Computed values

Crystal  Symmetry  Theory  Result
La$_{6}$AsP$_{2}$S$_{3}$  C2/m, #12  r2SCAN+rVV10  distance between the nearest lanthanum and phosphorus atoms 2.96 angstrom; distance between the nearest lanthanum and sulfur atoms 2.98 angstrom; distance between the nearest lanthanum and arsenic atoms 3.00 angstrom
Na$_{2}$Al$_{2}$As$_{3}$  P2$_{1}$/c, #14  r2SCAN meta-GGA  distance between the nearest aluminum and arsenic atoms 2.44 angstrom; As–As nearest-neighbor distance 2.51 angstrom; distance between the nearest sodium and arsenic atoms 2.84 angstrom
Ca$_{2}$RhPt$_{3}$Ge$_{4}$  P-4m2, #115  r2SCAN meta-GGA  distance between the nearest platinum and germanium atoms 2.47 angstrom; distance between the nearest rhodium and germanium atoms 2.50 angstrom; distance between the nearest calcium and platinum atoms 3.19 angstrom
Rb3Pm2DyTe6  C2/m  r2SCAN+rVV10  distance between the nearest dysprosium and tellurium atoms 3.10 angstrom; distance between the nearest promethium and tellurium atoms 3.16 angstrom; distance between the nearest rubidium and tellurium atoms 3.60 angstrom
Hf2RhGe2  C2/m  r2SCAN meta-GGA  distance between the nearest rhodium and germanium atoms 2.40 angstrom; distance between the nearest hafnium and germanium atoms 2.72 angstrom
Mg6InSn  P-6m2  r2SCAN meta-GGA  Mg–Mg nearest-neighbor distance 3.14 angstrom; distance between the nearest magnesium and indium atoms 3.15 angstrom; distance between the nearest magnesium and tin atoms 3.15 angstrom
La$_{4}$CSeS$_{2}$  P2/m, #10  r2SCAN+rVV10  distance between the nearest lanthanum and carbon atoms 2.74 angstrom; distance between the nearest lanthanum and sulfur atoms 2.89 angstrom; distance between the nearest lanthanum and selenium atoms 2.98 angstrom
Sr$_{6}$Ca$_{2}$Co$_{3}$Fe$_{5}$O$_{24}$  P2, #3  r2SCAN+U  distance between the nearest cobalt and oxygen atoms 1.77 angstrom; distance between the nearest iron and oxygen atoms 1.85 angstrom; distance between the nearest calcium and oxygen atoms 2.51 angstrom; distance between the nearest strontium and oxygen atoms 2.58 angstrom
CoAuZn6  C2/m  r2SCAN meta-GGA  distance between the nearest cobalt and zinc atoms 2.50 angstrom; Zn–Zn nearest-neighbor distance 2.59 angstrom; distance between the nearest gold and zinc atoms 2.61 angstrom
PdPtIn$_{2}$  Fm-3m, #225  r2SCAN meta-GGA  distance between the nearest palladium and indium atoms 2.84 angstrom; distance between the nearest platinum and indium atoms 2.84 angstrom
MgPtAuIn  P4mm, #99  r2SCAN meta-GGA  distance between the nearest magnesium and platinum atoms 2.78 angstrom; distance between the nearest magnesium and gold atoms 2.82 angstrom; distance between the nearest platinum and indium atoms 2.82 angstrom
Mg$_{2}$RuGa$_{3}$  Cmcm, #63  r2SCAN meta-GGA  distance between the nearest ruthenium and gallium atoms 2.52 angstrom; distance between the nearest magnesium and gallium atoms 2.93 angstrom
YNiGaAl$_{3}$  Cmcm, #63  r2SCAN meta-GGA  distance between the nearest nickel and aluminum atoms 2.29 angstrom; distance between the nearest gallium and aluminum atoms 2.86 angstrom; distance between the nearest yttrium and aluminum atoms 2.95 angstrom
Y2Pt2BiSb  Pm  r2SCAN meta-GGA  distance between the nearest platinum and antimony atoms 2.82 angstrom; distance between the nearest yttrium and platinum atoms 2.82 angstrom; distance between the nearest platinum and bismuth atoms 2.88 angstrom
SrCuZn$_{2}$Ga  Imm2, #44  r2SCAN meta-GGA  distance between the nearest copper and gallium atoms 2.48 angstrom; distance between the nearest copper and zinc atoms 2.50 angstrom; distance between the nearest strontium and zinc atoms 3.27 angstrom
Co$_{2}$GeSi  P2$_{1}$, #4  r2SCAN meta-GGA  distance between the nearest cobalt and silicon atoms 2.30 angstrom; distance between the nearest cobalt and germanium atoms 2.34 angstrom
CaCoRuGe$_{2}$  I-4m2, #119  r2SCAN meta-GGA  distance between the nearest cobalt and germanium atoms 2.38 angstrom; distance between the nearest ruthenium and germanium atoms 2.38 angstrom; distance between the nearest calcium and germanium atoms 3.19 angstrom
LiEu$_{2}$Fe$_{2}$N$_{3}$  C2/c, #15  r2SCAN meta-GGA  distance between the nearest iron and nitrogen atoms 1.86 angstrom; distance between the nearest lithium and nitrogen atoms 2.01 angstrom; distance between the nearest europium and nitrogen atoms 2.46 angstrom
Sc$_{2}$FeRhGa$_{4}$  Amm2, #38  r2SCAN meta-GGA  distance between the nearest iron and gallium atoms 2.47 angstrom; Ga–Ga nearest-neighbor distance 2.49 angstrom; distance between the nearest rhodium and gallium atoms 2.52 angstrom; distance between the nearest scandium and rhodium atoms 2.79 angstrom; distance between the nearest scandium and gallium atoms 2.85 angstrom
Mg$_{2}$ZrRh$_{3}$  P4/mmm, #123  r2SCAN meta-GGA  distance between the nearest magnesium and rhodium atoms 2.69 angstrom; distance between the nearest zirconium and rhodium atoms 2.75 angstrom
K$_{3}$PuV$_{2}$O$_{8}$  C2/m, #12  r2SCAN+U  distance between the nearest vanadium and oxygen atoms 1.67 angstrom; distance between the nearest plutonium and oxygen atoms 2.33 angstrom; distance between the nearest potassium and oxygen atoms 2.65 angstrom
Sc8C3OS4  R-3m  r2SCAN meta-GGA  distance between the nearest scandium and carbon atoms 2.31 angstrom; distance between the nearest scandium and oxygen atoms 2.36 angstrom; distance between the nearest scandium and sulfur atoms 2.58 angstrom
Cs$_{3}$Rb(O$_{2}$)$_{4}$  I-42m, #121  r2SCAN+rVV10  O–O nearest-neighbor distance 1.33 angstrom; distance between the nearest rubidium and oxygen atoms 2.84 angstrom; distance between the nearest cesium and oxygen atoms 2.98 angstrom
Ba3GeS5  I4/mcm  r2SCAN+rVV10  distance between the nearest germanium and sulfur atoms 2.19 angstrom; distance between the nearest barium and sulfur atoms 3.09 angstrom
NbFe$_{5}$Al$_{4}$  P4/mmm, #123  r2SCAN meta-GGA  distance between the nearest iron and aluminum atoms 2.51 angstrom; distance between the nearest niobium and iron atoms 2.62 angstrom
AuVI$_{6}$  C2/m, #12  r2SCAN+U+rVV10  distance between the nearest gold and iodine atoms 2.68 angstrom; distance between the nearest vanadium and iodine atoms 2.70 angstrom
C$_{4}$H$_{8}$N$_{10}$O$_{6}$  P-1, #2  r2SCAN+rVV10  distance between the nearest hydrogen and nitrogen atoms 1.02 angstrom; distance between the nearest oxygen and nitrogen atoms 1.22 angstrom; distance between the nearest carbon and nitrogen atoms 1.31 angstrom; N–N nearest-neighbor distance 1.32 angstrom
Cu6FeGeS8  F-43m  r2SCAN meta-GGA  distance between the nearest iron and sulfur atoms 2.23 angstrom; distance between the nearest copper and sulfur atoms 2.25 angstrom; distance between the nearest germanium and sulfur atoms 2.25 angstrom
Cu3(SeO3)2Cl2  P-1  r2SCAN+U  distance between the nearest selenium and oxygen atoms 1.70 angstrom; distance between the nearest copper and oxygen atoms 1.92 angstrom; distance between the nearest copper and chlorine atoms 2.23 angstrom
Co2Ni3Ir  C2/m  r2SCAN meta-GGA  Co–Co nearest-neighbor distance 2.42 angstrom; Ni–Ni nearest-neighbor distance 2.43 angstrom; distance between the nearest cobalt and nickel atoms 2.44 angstrom; distance between the nearest cobalt and iridium atoms 2.54 angstrom
VW14Mo  Cmmm  r2SCAN meta-GGA  distance between the nearest vanadium and tungsten atoms 2.71 angstrom; distance between the nearest tungsten and molybdenum atoms 2.72 angstrom; W–W nearest-neighbor distance 2.72 angstrom
ZrPt$_{3}$Zn$_{2}$  P-3m1, #164  r2SCAN meta-GGA  distance between the nearest platinum and zinc atoms 2.50 angstrom; distance between the nearest zirconium and platinum atoms 2.77 angstrom